First-principles data

formula; case; functional; remark; energy change from the hydride to a hydroxyl with two neighboring trapped electrons at charge -1 [eV]
interstitial H in amorphous Sn-Zn oxide (Sn:Zn = 1:2); mean over sites; r²SCAN; "a learned potential made the glass; not checked against measurements; some of its traps are shallow in r2SCAN, and may ionise in a larger cell"; -0.60